Calculated properties

At the DFT-r2SCAN level, AuCo/amorphous SiO2 (remark: a learned potential made the glass) shows an effective work function (EWF) of 4.80 eV, a vacuum work function of the separated metal slab of 4.94 eV and a W_sep (unrelaxed) of 0.181 J m⁻².
According to r²SCAN+rVV10 with HSE06 band edges, CsCl-type HoHg(110) on top of trigonal CaMg2Bi2(0001) (remark: this method failed a lab check: a barrier's change between two metals on one substrate; 4f levels left out) has a barrier height Φ_Bn of 0.510 eV.